DFT results

hexagonal Y2O (P63mc) | MS-PBEl | average volume per atom: 20.8 Å³ per atom